Computed values

Sb_3 on β-Si3N4(10-10) (4.5 NH2 nm⁻² and 4.5 NH nm⁻²) (most stable configuration found, no reaction with the surface) was studied in r2SCAN+rVV10 (remark: this method missed its lab check; may include a change of the surface itself), where its energy to detach one atom as an isolated adatom equals 2.40 eV.